At the ωB97M-V//ωB97X-D3(BJ) level, the gas-phase EI fragmentation pathway GeF(NH2)2 + e⁻ → Ge(NH2)2 + F⁺ + 2e⁻ (remark: not checked against measurements) shows a minimum energy thermochemically required for the reaction at 0 K of 20.65 eV.
At the PBE0-D3(BJ)//ωB97X-D3(BJ) level, the gas-phase dissociative ionization e⁻ + Rh(acac)2 → Rh(acac) + acac⁺ (rearranged) + 2 e⁻ (acac: acetylacetonato) (remark: not checked against measurements; a ground state's spin is unsure) shows a minimum energy thermochemically required for the reaction at 0 K of 12.40 eV.
According to r2SCAN-D4//ωB97X-D3(BJ), the gas-phase dissociative ionization e⁻ + AlH(OMe)2 → AlH(OMe)⁺ + OCH3 + 2 e⁻ (remark: not checked against measurements) has a minimum energy thermochemically required for the reaction at 0 K of 11.61 eV.
According to CCSD(T)//ωB97X-D3(BJ), the gas-phase ion-pair formation e⁻ + RuCl2(NH2) → RuCl(NH2)⁺ + Cl⁻ + e⁻ (remark: not checked against measurements) has a minimum energy thermochemically required for the reaction at 0 K of 7.99 eV.
At the PBE0-D3(BJ)//ωB97X-D3(BJ) level, the gas-phase dissociative electron attachment e⁻ + MgCl(OiPr) → Mg(OiPr)⁻ + Cl (remark: not checked against measurements) shows a minimum energy thermochemically required for the reaction at 0 K of 3.45 eV.
According to ωB97M-V//ωB97X-D3(BJ), the gas-phase dissociative ionization e⁻ + TiCl3(OiPr) → TiCl3⁺ + OiPr + 2 e⁻ (remark: not checked against measurements) has a minimum energy thermochemically required for the reaction at 0 K of 13.13 eV.
At the r2SCAN-D4//ωB97X-D3(BJ) level, dissociative electron capture by gaseous BF2Br to give BFBr + F⁻ (remark: not checked against measurements) shows a minimum energy thermochemically required for the reaction at 0 K of 3.71 eV.
According to r2SCAN-D4//ωB97X-D3(BJ), the electron-induced cleavage of a free GeCl(NH2)2 molecule into neutral GeCl(NH2), the NH2⁺ fragment ion and 2 outgoing electrons (remark: not checked against measurements) has a minimum energy thermochemically required for the reaction at 0 K of 12.54 eV.
According to r2SCAN-D4//ωB97X-D3(BJ), the gas-phase dissociative ionization e⁻ + GaCl2(NEtMe) → GaCl(NEtMe) + Cl⁺ + 2 e⁻ (remark: not checked against measurements) has a minimum energy thermochemically required for the reaction at 0 K of 17.30 eV.
At the CCSD(T)//ωB97X-D3(BJ) level, the gas-phase dissociative ionization e⁻ + MoMeF5 → MoF5⁺ + CH3 + 2 e⁻ (remark: not checked against measurements; some of this molecule's thresholds have a large triples correction) shows a minimum energy thermochemically required for the reaction at 0 K of 11.19 eV.
At the ωB97M-V//ωB97X-D3(BJ) level, the gas-phase dissociative electron attachment e⁻ + In(NEtMe)2 → In(NEtMe) + NEtMe⁻ (remark: not checked against measurements) shows a minimum energy thermochemically required for the reaction at 0 K of 0.06 eV.
At the ωB97M-V//ωB97X-D3(BJ) level, the gas-phase dissociative ionization e⁻ + SbH2Me → SbHMe⁺ + H + 2 e⁻ (remark: not checked against measurements) shows a minimum energy thermochemically required for the reaction at 0 K of 10.77 eV.
At the B2GP-PLYP-D3(BJ)//ωB97X-D3(BJ) level, the gas-phase dissociative ionization e⁻ + GaEt3 → GaEt2 + C2H5⁺ + 2 e⁻ (remark: not checked against measurements) shows a minimum energy thermochemically required for the reaction at 0 K of 11.05 eV.
According to r2SCAN-D4//ωB97X-D3(BJ), OH⁻ formation from TiO(OH) by gas-phase DEA with loss of neutral TiO (remark: not checked against measurements) has a minimum energy thermochemically required for the reaction at 0 K of 2.92 eV.
According to CCSD(T)//ωB97X-D3(BJ), the gas-phase ion-pair formation e⁻ + dmap → CH2NMe2⁻ + MeCHO⁺ + e⁻ (parent molecule: 1-dimethylamino-2-propoxyl radical) (remark: not checked against measurements) has a minimum energy thermochemically required for the reaction at 0 K of 10.37 eV.
At the ωB97M-V//ωB97X-D3(BJ) level, the gas-phase EI fragmentation pathway SnHBr3 + e⁻ → SnBr3 + H⁺ + 2e⁻ (remark: not checked against measurements) shows a minimum energy thermochemically required for the reaction at 0 K of 16.28 eV.
According to CCSD(T)//ωB97X-D3(BJ), the gas-phase dissociative ionization e⁻ + SnOI2 → SnOI⁺ (rearranged) + I + 2 e⁻ (remark: not checked against measurements) has a minimum energy thermochemically required for the reaction at 0 K of 9.39 eV.
At the CCSD(T)//ωB97X-D3(BJ) level, the gas-phase dissociative ionization e⁻ + CHF2CF2 → C2F4 + H⁺ + 2 e⁻ (parent molecule: 1,1,2,2-tetrafluoroethyl radical) (remark: not checked against measurements) shows a minimum energy thermochemically required for the reaction at 0 K of 15.71 eV.
According to B2GP-PLYP-D3(BJ)//ωB97X-D3(BJ), the gas-phase ion-pair formation e⁻ + InH2(OEt) → InH2⁻ + OEt⁺ (rearranged) + e⁻ (remark: not checked against measurements) has a minimum energy thermochemically required for the reaction at 0 K of 8.35 eV.
At the r2SCAN-D4//ωB97X-D3(BJ) level, the gas-phase dissociative ionization e⁻ + CoI2 → CoI⁺ + I + 2 e⁻ (remark: not checked against measurements; includes a large, rough spin-orbit shift; an electronic state is unsure) shows a minimum energy thermochemically required for the reaction at 0 K of 11.20 eV.
According to PBE0-D3(BJ)//ωB97X-D3(BJ), the gas-phase dissociative electron attachment e⁻ + MoO2Cl2(OMe2) → MoO2Cl(OMe2)⁻ (as loosely held pieces) + Cl (remark: not checked against measurements; a ground state's spin is unsure) has a minimum energy thermochemically required for the reaction at 0 K of 1.89 eV.
According to CCSD(T)//ωB97X-D3(BJ), the gas-phase dissociative ionization e⁻ + SiH3(StBu) → SiH2(StBu)⁺ + H + 2 e⁻ (remark: not checked against measurements) has a minimum energy thermochemically required for the reaction at 0 K of 10.46 eV.
At the PBE0-D3(BJ)//ωB97X-D3(BJ) level, the gas-phase dissociative ionization e⁻ + SiMe2(OSiMe3) → SiMe2 + OSiMe3⁺ (rearranged) + 2 e⁻ (remark: not checked against measurements) shows a minimum energy thermochemically required for the reaction at 0 K of 10.62 eV.
At the ωB97M-V//ωB97X-D3(BJ) level, the gas-phase EI fragmentation pathway AsO(OH)2 + e⁻ → As(OH)2 + O⁺ + 2e⁻ (remark: not checked against measurements) shows a minimum energy thermochemically required for the reaction at 0 K of 17.31 eV.